Calculated properties

- Ca$_3$GeO$_5$ (#215): rigid-ion Morse (force field) Voigt–Reuss–Hill shear modulus 21.57 GPa, aggregate Young's modulus Y (VRH) 60.08 GPa, second-order elastic constant C$_{11}$ 107.8 GPa, second-order elastic constant C$_{12}$ 85.65 GPa, second-order elastic constant C$_{44}$ 33.60 GPa, polycrystalline Poisson's ratio ν (Hill average) 0.392
- Sc$_5$PSe$_4$ (#87): SevenNet-l3i5 (machine-learned potential) Voigt–Reuss–Hill shear modulus 39.06 GPa, aggregate Young's modulus Y (VRH) 102.4 GPa, second-order elastic constant C$_{11}$ 155.7 GPa, second-order elastic constant C$_{12}$ 63.77 GPa, second-order elastic constant C$_{13}$ 48.41 GPa, second-order elastic constant C$_{33}$ 181.9 GPa
- Cu$_2$Sc$_2$Se$_2$TeS (#1): PET-OMAD-S (machine-learned potential) Voigt–Reuss–Hill shear modulus 30.42 GPa, aggregate Young's modulus Y (VRH) 79.23 GPa, polycrystalline Poisson's ratio ν (Hill average) 0.302, longitudinal wave velocity of the polycrystalline aggregate 4.418 km s⁻¹, polycrystalline shear wave velocity 2.351 km s⁻¹, Debye characteristic temperature from elastic data 287.3 K
- Sr$_2$UZnO$_6$ (#225): PBEsol+U Voigt–Reuss–Hill shear modulus 47.58 GPa, aggregate Young's modulus Y (VRH) 127.0 GPa, second-order elastic constant C$_{11}$ 200.7 GPa, second-order elastic constant C$_{12}$ 92.23 GPa, second-order elastic constant C$_{44}$ 43.61 GPa
- HfPtCuIn (#216): SevenNet-0 (machine-learned potential) Voigt–Reuss–Hill shear modulus 9.58 GPa, aggregate Young's modulus Y (VRH) 28.19 GPa, second-order elastic constant C$_{11}$ 162.8 GPa, second-order elastic constant C$_{12}$ 161.5 GPa, second-order elastic constant C$_{44}$ 28.76 GPa, polycrystalline Poisson's ratio ν (Hill average) 0.471
- Fe$_5$Pt$_6$Pd (#65): EAM (force field) Voigt–Reuss–Hill shear modulus 63.35 GPa, aggregate Young's modulus Y (VRH) 174.0 GPa, polycrystalline Poisson's ratio ν (Hill average) 0.374, longitudinal wave velocity of the polycrystalline aggregate 4.383 km s⁻¹, polycrystalline shear wave velocity 1.968 km s⁻¹, Debye characteristic temperature from elastic data 279.9 K
- AuCu$_4$ (#139): PET-MAD-S 1.6 (machine-learned potential) Voigt–Reuss–Hill shear modulus 43.10 GPa, aggregate Young's modulus Y (VRH) 116.9 GPa, second-order elastic constant C$_{11}$ 198.4 GPa, second-order elastic constant C$_{12}$ 99.35 GPa, second-order elastic constant C$_{13}$ 125.9 GPa, second-order elastic constant C$_{33}$ 136.4 GPa
- Pb$_2$Ag$_2$Bi$_2$Se$_3$S$_3$ (#6): MACE-MPA-0 (machine-learned potential) Voigt–Reuss–Hill shear modulus 10.95 GPa, aggregate Young's modulus Y (VRH) 28.88 GPa, polycrystalline Poisson's ratio ν (Hill average) 0.319, longitudinal wave velocity of the polycrystalline aggregate 2.431 km s⁻¹, polycrystalline shear wave velocity 1.255 km s⁻¹, Debye characteristic temperature from elastic data 138.6 K
- pyrite-type PtP2 (Pa-3): PET-OMat-S (machine-learned potential) Voigt–Reuss–Hill shear modulus 120.0 GPa, aggregate Young's modulus Y (VRH) 289.6 GPa, second-order elastic constant C$_{11}$ 377.1 GPa, second-order elastic constant C$_{12}$ 58.41 GPa, second-order elastic constant C$_{44}$ 99.07 GPa, polycrystalline Poisson's ratio ν (Hill average) 0.207
- Y$_4$InS$_3$ (#139): PET-OMat-S (machine-learned potential) Voigt–Reuss–Hill shear modulus 41.65 GPa, aggregate Young's modulus Y (VRH) 104.8 GPa, second-order elastic constant C$_{11}$ 166.5 GPa, second-order elastic constant C$_{12}$ 23.67 GPa, second-order elastic constant C$_{13}$ 22.11 GPa, second-order elastic constant C$_{33}$ 182.6 GPa
- double perovskite Ba2CdWO6: PBEsol Voigt–Reuss–Hill shear modulus 57.19 GPa, aggregate Young's modulus Y (VRH) 150.2 GPa, second-order elastic constant C$_{11}$ 223.1 GPa, second-order elastic constant C$_{12}$ 89.63 GPa, second-order elastic constant C$_{44}$ 51.58 GPa
- ordered MoS0.5Se0.5Te (P3m1): rVV10 Voigt–Reuss–Hill shear modulus 29.35 GPa, aggregate Young's modulus Y (VRH) 72.71 GPa, second-order elastic constant C$_{11}$ 141.8 GPa, second-order elastic constant C$_{12}$ 34.87 GPa, second-order elastic constant C$_{13}$ 14.78 GPa, second-order elastic constant C$_{33}$ 55.16 GPa
- TiTa4W5 (P4/mmm): EAM (force field) Voigt–Reuss–Hill shear modulus 101.8 GPa, aggregate Young's modulus Y (VRH) 266.6 GPa, second-order elastic constant C$_{11}$ 340.1 GPa, second-order elastic constant C$_{12}$ 181.6 GPa, second-order elastic constant C$_{13}$ 179.9 GPa, second-order elastic constant C$_{33}$ 335.7 GPa
- BaYFeNiO$_5$ (#99): PET-OMat-S (machine-learned potential) Voigt–Reuss–Hill shear modulus 58.89 GPa, aggregate Young's modulus Y (VRH) 153.3 GPa, second-order elastic constant C$_{11}$ 226.3 GPa, second-order elastic constant C$_{12}$ 146.4 GPa, second-order elastic constant C$_{13}$ 68.08 GPa, second-order elastic constant C$_{33}$ 177.8 GPa
- YbI2 (Pnma): r2SCAN Voigt–Reuss–Hill shear modulus 10.22 GPa, aggregate Young's modulus Y (VRH) 25.95 GPa, polycrystalline Poisson's ratio ν (Hill average) 0.270, longitudinal wave velocity of the polycrystalline aggregate 2.298 km s⁻¹, polycrystalline shear wave velocity 1.290 km s⁻¹
- CoPd$_2$Cu$_4$ (#160): MACE-MPA-0 (machine-learned potential) Voigt–Reuss–Hill shear modulus 57.66 GPa, aggregate Young's modulus Y (VRH) 153.1 GPa, second-order elastic constant C$_{11}$ 247.6 GPa, second-order elastic constant C$_{12}$ 110.5 GPa, second-order elastic constant C$_{13}$ 88.58 GPa, second-order elastic constant C$_{33}$ 263.2 GPa
- MoAg$_7$ (#139): MACE-MPA-0 (machine-learned potential) (remark: not the ground state) Voigt–Reuss–Hill shear modulus 30.10 GPa, aggregate Young's modulus Y (VRH) 81.20 GPa, highest Γ-point phonon frequency of the simulation cell 162.0 cm-1, polycrystalline Poisson's ratio ν (Hill average) 0.349, longitudinal wave velocity of the polycrystalline aggregate 3.619 km s⁻¹, polycrystalline shear wave velocity 1.744 km s⁻¹
- AgScTe2 (I-42d): r2SCAN Voigt–Reuss–Hill shear modulus 7.40 GPa, aggregate Young's modulus Y (VRH) 20.94 GPa, second-order elastic constant C$_{11}$ 47.64 GPa, second-order elastic constant C$_{12}$ 36.81 GPa, second-order elastic constant C$_{13}$ 38.67 GPa
- Pb$_3$AsClBr$_2$ (#123): PBEsol (remark: doubtful: differences from other cells or methods may come from unequal k-meshes, smearings or other settings) Voigt–Reuss–Hill shear modulus 18.95 GPa, aggregate Young's modulus Y (VRH) 49.04 GPa, second-order elastic constant C$_{11}$ 101.2 GPa, second-order elastic constant C$_{12}$ 10.34 GPa, second-order elastic constant C$_{13}$ 7.62 GPa, second-order elastic constant C$_{33}$ 102.9 GPa
- YCuSe2 (C2/m): PET-OMAD-S (machine-learned potential) Voigt–Reuss–Hill shear modulus 25.75 GPa, aggregate Young's modulus Y (VRH) 66.74 GPa, polycrystalline Poisson's ratio ν (Hill average) 0.296, longitudinal wave velocity of the polycrystalline aggregate 3.917 km s⁻¹, polycrystalline shear wave velocity 2.109 km s⁻¹, Debye characteristic temperature from elastic data 249.2 K
- Zr6PtSe2 (P-62m): SevenNet-l3i5 (machine-learned potential) Voigt–Reuss–Hill shear modulus 37.74 GPa, aggregate Young's modulus Y (VRH) 102.6 GPa, second-order elastic constant C$_{11}$ 166.5 GPa, second-order elastic constant C$_{12}$ 98.88 GPa, second-order elastic constant C$_{13}$ 104.4 GPa, second-order elastic constant C$_{33}$ 148.6 GPa
- BaMoPO6 (P312): PBEsol Voigt–Reuss–Hill shear modulus 44.33 GPa, aggregate Young's modulus Y (VRH) 117.9 GPa, second-order elastic constant C$_{11}$ 252.3 GPa, second-order elastic constant C$_{12}$ 140.9 GPa, second-order elastic constant C$_{13}$ 55.30 GPa, second-order elastic constant C$_{33}$ 129.2 GPa
- C$_4$H$_5$NO$_4$Se (#2): MACE-MPA-0+D3(BJ) (machine-learned potential) Voigt–Reuss–Hill shear modulus 6.23 GPa, aggregate Young's modulus Y (VRH) 16.44 GPa, polycrystalline Poisson's ratio ν (Hill average) 0.320
- Na$_2$Se (#194): PBEsol Voigt–Reuss–Hill shear modulus 8.69 GPa, aggregate Young's modulus Y (VRH) 23.52 GPa, polycrystalline Poisson's ratio ν (Hill average) 0.354, longitudinal wave velocity of the polycrystalline aggregate 3.535 km s⁻¹, polycrystalline shear wave velocity 1.681 km s⁻¹
- full-Heusler Co$_2$MnGa: MACE-MPA-0 (machine-learned potential) Voigt–Reuss–Hill shear modulus 93.36 GPa, aggregate Young's modulus Y (VRH) 236.9 GPa, second-order elastic constant C$_{11}$ 234.0 GPa, second-order elastic constant C$_{12}$ 138.8 GPa, second-order elastic constant C$_{44}$ 146.2 GPa, polycrystalline Poisson's ratio ν (Hill average) 0.269
- Sr$_2$AuZn (#11): PET-OMat-S (machine-learned potential) Voigt–Reuss–Hill shear modulus 13.21 GPa, aggregate Young's modulus Y (VRH) 34.39 GPa, polycrystalline Poisson's ratio ν (Hill average) 0.301, longitudinal wave velocity of the polycrystalline aggregate 2.819 km s⁻¹, polycrystalline shear wave velocity 1.503 km s⁻¹, Debye characteristic temperature from elastic data 159.0 K
- TiMo$_{15}$ (#221): HSE06 Voigt–Reuss–Hill shear modulus 131.0 GPa, aggregate Young's modulus Y (VRH) 339.9 GPa, second-order elastic constant C$_{11}$ 531.4 GPa, second-order elastic constant C$_{12}$ 153.0 GPa, second-order elastic constant C$_{44}$ 102.1 GPa, polycrystalline Poisson's ratio ν (Hill average) 0.297
- NaSnBi (#186): PET-MAD-S 1.6 (machine-learned potential) Voigt–Reuss–Hill shear modulus 11.85 GPa, aggregate Young's modulus Y (VRH) 30.43 GPa, second-order elastic constant C$_{11}$ 47.38 GPa, second-order elastic constant C$_{12}$ 15.98 GPa, second-order elastic constant C$_{13}$ 17.71 GPa, second-order elastic constant C$_{33}$ 24.56 GPa
- LuGaF$_6$ (#148): SevenNet-l3i5 (machine-learned potential) Voigt–Reuss–Hill shear modulus 25.93 GPa, aggregate Young's modulus Y (VRH) 53.80 GPa, second-order elastic constant C$_{11}$ 51.94 GPa, second-order elastic constant C$_{12}$ -17.78 GPa, second-order elastic constant C$_{13}$ 14.82 GPa, second-order elastic constant C$_{33}$ 68.33 GPa
- Pb3SnS4 (Cmmm): r2SCAN Voigt–Reuss–Hill shear modulus 32.61 GPa, aggregate Young's modulus Y (VRH) 82.37 GPa, polycrystalline Poisson's ratio ν (Hill average) 0.263, longitudinal wave velocity of the polycrystalline aggregate 3.837 km s⁻¹, polycrystalline shear wave velocity 2.175 km s⁻¹
- Cs$_2$TeAt$_6$ (#139): PET-MAD-S 1.6 (machine-learned potential) Voigt–Reuss–Hill shear modulus 3.61 GPa, aggregate Young's modulus Y (VRH) 9.17 GPa, polycrystalline Poisson's ratio ν (Hill average) 0.271, longitudinal wave velocity of the polycrystalline aggregate 1.405 km s⁻¹, polycrystalline shear wave velocity 0.788 km s⁻¹, Debye characteristic temperature from elastic data 69.72 K
- PbZnTe$_2$ (#160): PET-OMat-S+D3(BJ) (machine-learned potential) Voigt–Reuss–Hill shear modulus 10.39 GPa, aggregate Young's modulus Y (VRH) 27.27 GPa, second-order elastic constant C$_{11}$ 52.13 GPa, second-order elastic constant C$_{12}$ 20.57 GPa, second-order elastic constant C$_{13}$ 13.45 GPa, second-order elastic constant C$_{33}$ 30.14 GPa